DFT results

When Na3LaCl6 in R-3 is calculated with HSE06, the calculated largest eigenvalue gap in the neighborhood of the Fermi level is 6.755 eV and the calculated HOMO-LUMO energy gap ΔEHL is 6.755 eV.
We ran r²SCAN on a (100)-oriented slab of Ca2Ni2Ge (about 9 Å thick (on the ordered crystal's own axes), with Sr for the outermost Ca) (remark: doubtful) and found that its electronic density of states near the Fermi level (within about 0.2 eV) is 0.566 states/eV per atom.
We ran r²SCAN+SOC on ordered Ta1.5Nb1.5GaN in Cm and found that its electronic density of states near the Fermi level (within about 0.4 eV) is 0.409 states/eV per atom.
When a Ge(P) center in SrAgP in P6_3/mmc (1 in 8) is calculated with LDA (remark: doubtful: the moment doesn't fit the electron count, so bands are partly filled on this k-mesh), the net spin magnetisation per cell is 0.518 μB and the max. atomic spin moment ms is 0.121 μB.
When a Sn(Al) center (site 2 of 4) in Ti7Cu3Al4 in P4mm (12.5% Sn) is calculated with r²SCAN, the a is 2.824 Å, the lattice parameter c is 26.99 Å, the average distance from the dopant site to its 12 nearest neighbors is 2.892 Å and the volume change per atom is 1.421 %.
When a Ni(Al) center (6-fold site) in Y3Ag2Al7 in C2/m (1 in 21) is calculated with PET-OMat-S (machine-learned potential), the ΔE_sub is -0.31 eV.
We ran PBEsol on a Sb(Se) center (site 1 of 4) in Zn3Ga2Se6 in R3 (1 in 18) and found that its ΔE_sub is 2.22 eV.
We ran MS-PBEl on Ba2SrCl6(110) in Immm (8.2 Å film) and found that its calculated energy gap is 6.06 eV.
When a neutral Si(i) center in Y8Si3PTe4 in R-3m (32-atom cell) is calculated with r²SCAN, the maximum host-atom displacement Δr_max is 0.453 Å.
When Pt4Cu in I4/m is calculated with PBEsol, the electronic density of states near the Fermi level (within about 0.2 eV) is 1.264 states/eV per atom, the shear modulus (VRH average) is 71.42 GPa, the Hill-averaged Young's modulus is 196.5 GPa, the elastic stiffness coefficient c11 is 337.7 GPa, the elastic stiffness coefficient c12 is 216.8 GPa and the elastic stiffness coefficient c13 is 237.2 GPa.
When a Co(Ni) center (next to 3 Cu and 9 Ni) in NiCu in R-3m (25% Co) is calculated with MS-PBEl, the electronic density of states near the Fermi level (within about 0.4 eV) is 0.751 states/eV per atom, the near-EF spin polarization is -42.59 %, the net spin magnetisation per cell is 3.028 μB and the max. atomic spin moment ms is 1.866 μB.
When ordered MgSn0.5Ge0.5N2 in Pc is calculated with MACE-MPA-0 (machine-learned potential), the bulk modulus K is 130 GPa.
We ran optPBE-vdW on a neutral Ag(Sn) center in Ag4SnSe5 in I4/m (40-atom cell) and found that its electronic density of states near the Fermi level (within about 0.4 eV) is 0.462 states/eV per atom.
We ran r²SCAN on an As(P) center in Ni2PO5 in Fddd (1 in 4) and found that its electronic density of states near the Fermi level (within about 0.4 eV) is 0.203 states/eV per atom, its net spin magnetisation per cell is 0.001 μB and its max. atomic spin moment ms is 1.444 μB.
We ran HSE06 on a neutral O(i) center in Ca3SnSe4 in Cmmm (32-atom cell, from the pure elements) (remark: doubtful: it includes the strain energy of another functional's geometry) and found that its formation enthalpy is -0.68 eV.
We ran MACE-MPA-0 (machine-learned potential) on La2Pd6P(0001) in R-3m (5.7 Å film) and found that its surface energy γ is 0.99 J/m2.
When Sr2Ga3 in Fdd2 is calculated with PET-OMat-S (machine-learned potential), the shear modulus (VRH average) is 21.49 GPa, the Hill-averaged Young's modulus is 54.29 GPa, the VRH Poisson's ratio is 0.263, the longitudinal wave speed cL in a polycrystal is 3.747 km/s, the transverse wave speed cT in a polycrystalline solid is 2.124 km/s and the θD^el is 235.0 K.
When Ba2MgF6 in P-3m1 is calculated with SevenNet-0 (machine-learned potential) (remark: without LO-TO splitting), the maximum zone-center phonon frequency (no LO-TO splitting) is 416 cm-1.
When a P(Te) center (site 1 of 2) in Zr3SSe3Te2 in P3m1 (1 in 8) is calculated with MACE-MPA-0 (machine-learned potential) (remark: doubtful: it includes the strain energy of another functional's geometry), the ΔE_sub is 0.94 eV.
We ran MS-PBEl on Zr substituting for Ti (14-fold site) in Ti3MnRh2 in P4/mmm (1 in 12) (remark: doubtful: it includes the strain energy of another functional's geometry) and found that its ΔE_sub is 0.52 eV.
We ran HSE06 on SnF3(001) in Fm-3m (13.0 Å film) and found that its mean nearest-neighbour distance is 2.007 Å, its distance between the top and bottom atomic planes of the slab is 12.30 Å and its minimum interatomic distance is 1.897 Å.
When a Li(Fe) center (site 2 of 4) in Fe13Ge3 in Pm-3m (1 in 26) is calculated with r²SCAN, the ΔE_sub is 1.36 eV.
We ran PBEsol on a Mg(Li) center in Li2Sn2Se3 in P-1 (1 in 10) and found that its calculated HOMO-LUMO energy gap ΔEHL is 0.000 eV.
We ran r²SCAN on NbMo4Cr in P4/mmm and found that its a is 3.128 Å, its lattice parameter c is 9.399 Å, its calculated density is 9.544 g/cm³, its mean nearest-neighbour distance is 2.694 Å and its minimum interatomic distance is 2.664 Å.
We ran LDA on β-tungsten monoboride(100) (6.3 Å film) (remark: doubtful: it includes the strain energy of another functional's geometry) and found that its surface energy γ is 4.35 J/m2.
We ran r²SCAN on Mn2GaGe in I4mm (remark: doubtful) and found that its magnetization M is 0.25 Bohr magnetons per atom.
We ran HSE06 on ordered Rb0.5Li0.5Cl(100) in P4/nmm (7.1 Å film) and found that its surface energy γ is 0.19 J/m2.
We ran HSE06+D3 on an ultrathin sheet of Li2TeCl6 in P-31m (2 layers) and found that its electron affinity is 4.02 eV.
We ran r²SCAN on a Te(P) center in chalcopyrite cadmium tin phosphide in I-42d (1 in 16) and found that its a is 5.987 Å, its lattice parameter c is 11.74 Å, its average distance from the dopant site to its 4 nearest neighbors is 2.859 Å and its volume change per atom is 3.060 %.
We ran HSE06 on Ge9C(11-20) in R3m (3.9 Å film) (remark: doubtful: it includes the strain energy of another functional's geometry) and found that its surface energy γ is 0.65 J/m2.
When Ta2TiW3Mo10 in Pmmm is calculated with HISS (remark: doubtful: it includes the strain energy of another functional's geometry), the energy of mixing ΔE_mix (reference states: TaW2Mo5 and TaTi2Mo5, both in space group P42/mmc) is -33.58 meV/atom.
When Co4Ni5Pt in Amm2 is calculated with HSE06, the magnetization M is 1.24 Bohr magnetons per atom.